## bare Ru(0001) versus amorphous Si3N4 with 4.3 NH2 and 4.3 NH per nm², initial uptake of bis(ethylcyclopentadienyl)ruthenium after the inhibitor hexamethyldisilazane (100 Pa; a layer with a one-molecule gap in each cell wherever it stays), precursor at 10 Pa
transition-state theory on rev-vdW-DF2//r2SCAN+rVV10 (no better than guessing on published processes) results
remark: this method missed its lab check on sticking probabilities; first steps on ideal surfaces, not a film's selectivity; one patch of a glass that a learned potential made; the slab has a lower form; this approach missed its lab check on selectivity; uptake on Ru(0001) may be too high; uptake on Si3N4 is rough
decadic logarithm of the uptake rate ratio r(Ru(0001))/r(Si3N4) at 150 °C: 24.3
decadic logarithm of the uptake rate ratio r(Ru(0001))/r(Si3N4) at 250 °C: 20.7
decadic logarithm of the uptake rate ratio r(Ru(0001))/r(Si3N4) at 350 °C: 18.2